| formula | symmetry | theory | result |
|---|---|---|---|
| ZrNiAuAl | P-6m2 | DFT (r2SCAN) | ε″ (interband, 0.5 eV) 18; ε″ (interband, 0.75 eV) 25; ε″ (interband, 1 eV) 32; ε″ (interband, 1.25 eV) 19; ε″ (interband, 1.5 eV) 15; ε″ (interband, 2 eV) 16 |
| La2Pd4Al5 | Fmmm | DFT (r2SCAN) | ε″ (interband, 3 eV) 10; ε″ (interband, 5 eV) 8.0 |
| In2Hf3Se6 | C2/m | r2SCAN+rVV10 | ε″ (interband, 0.5 eV) 12; ε″ (interband, 0.75 eV) 4.9; ε″ (interband, 1 eV) 2.3; ε″ (interband, 1.25 eV) 1.3; ε″ (interband, 1.5 eV) 1.3; ε″ (interband, 2 eV) 3.7 |
| Pt3Si | P2_1/m | DFT (r2SCAN) | ε″ (interband, 0.5 eV) 64; ε″ (interband, 0.75 eV) 51; ε″ (interband, 1 eV) 35; ε″ (interband, 1.25 eV) 28; ε″ (interband, 1.5 eV) 26; ε″ (interband, 2 eV) 20 |
| La6ScZn5 | Cmmm | DFT (r2SCAN) | ε″ (interband, 3 eV) 8.8; ε″ (interband, 5 eV) 5.2 |
| Ir2In3 | Immm | DFT (r2SCAN) | ε″ (interband, 0.5 eV) 32; ε″ (interband, 0.75 eV) 60; ε″ (interband, 1 eV) 29; ε″ (interband, 1.25 eV) 20; ε″ (interband, 1.5 eV) 17; ε″ (interband, 2 eV) 9.8 |
| Sc2PdPt2Zn | Ibam | DFT (r2SCAN) | ε″ (interband, 0.5 eV) 79; ε″ (interband, 0.75 eV) 64; ε″ (interband, 1 eV) 45; ε″ (interband, 1.25 eV) 31; ε″ (interband, 1.5 eV) 26; ε″ (interband, 2 eV) 26 |
| NiCo2S4 | Fd-3m | DFT (r2SCAN) | ε″ (interband, 0.5 eV) 51; ε″ (interband, 0.75 eV) 15; ε″ (interband, 1 eV) 6.4; ε″ (interband, 1.25 eV) 8.1; ε″ (interband, 1.5 eV) 15; ε″ (interband, 2 eV) 20 |
| Mg2Pd2Bi | P4/mbm | DFT (r2SCAN) | ε″ (interband, 0.5 eV) 39; ε″ (interband, 0.75 eV) 42; ε″ (interband, 1 eV) 70; ε″ (interband, 1.25 eV) 36; ε″ (interband, 1.5 eV) 28; ε″ (interband, 2 eV) 17 |
| Zr2PdZn2 | C2/m | DFT (r2SCAN) | ε″ (interband, 3 eV) 13; ε″ (interband, 5 eV) 7.2 |
| SrMgGe | P-62m | DFT (r2SCAN) | ε″ (interband, 3 eV) 15; ε″ (interband, 5 eV) 4.0 |
| Sc2PtCu | P4/mmm | DFT (r2SCAN) | ε″ (interband, 0.5 eV) 47; ε″ (interband, 0.75 eV) 24; ε″ (interband, 1 eV) 15; ε″ (interband, 1.25 eV) 10; ε″ (interband, 1.5 eV) 10; ε″ (interband, 2 eV) 7.6 |